Calculated properties

With r2SCAN's bands fitted to HSE06's (with spin-orbit coupling), we obtain for Ca3PbTe4 (Pmmm) a HSE06+SOC band gap of the bands used (negative for band overlap) of 1.69 eV.
With r2SCAN's bands fitted to HSE06's (with spin-orbit coupling), we obtain for ZnGaAlGeN4 (I-4) (temperature: 600, bands: hse06, doping: 21) a HSE06+SOC band gap of the bands used (negative for band overlap) of 3.68 eV.
Calculations on NiHf2S4 (Cm) with r2SCAN's bands fitted to HSE06's (with spin-orbit coupling) yield a HSE06+SOC band gap of the bands used (negative for band overlap) of 0.89 eV.
With r2SCAN's bands fitted to HSE06's (with spin-orbit coupling), we obtain for Sc2CO (R-3m) (temperature: 300, bands: hse06, doping: 19) a HSE06+SOC band gap of the bands used (negative for band overlap) of 0.38 eV.
Calculations on Tl4SnTe3 (I4/mcm) (temperature: 600, bands: hse06, doping: 21) with r2SCAN's bands fitted to HSE06's (with spin-orbit coupling) yield a HSE06+SOC band gap of the bands used (negative for band overlap) of 0.08 eV.
With r2SCAN's bands fitted to HSE06's (with spin-orbit coupling), we obtain for Hf4Te3Se3S2 (P3m1) (temperature: 300, bands: hse06, doping: 20) a HSE06+SOC band gap of the bands used (negative for band overlap) of 0.26 eV.
Calculations on Al2Si7As2 (R3m) with r2SCAN's bands fitted to HSE06's (with spin-orbit coupling) yield a HSE06+SOC band gap of the bands used (negative for band overlap) of 0.08 eV.